Simulation summary

r²SCAN + harmonic transition-state theory gives an As dangling bond (backed by two Ga and one As) near the interface of Al2O3 on As-terminated GaAs(001) (1.6 Å into the GaAs from interface 2, the lower As-terminated (001) face of GaAs against Al2O3, total charge 0, reaction: As• + NH3 → As-NH2 + H) (remark: one path at one site in one model; the released atom ends up bonded, not free; an end point may not be fully relaxed; the bonds that change differ from those named; more than one step, with one saddle converged; only H's modes are counted; no tunnelling; not checked against measurements) a factor by which the reverse reaction is faster with hydrogen than with deuterium at 125 °C of 2.2 and a factor by which the reverse reaction is faster with hydrogen than with deuterium at 400 °C of 1.8.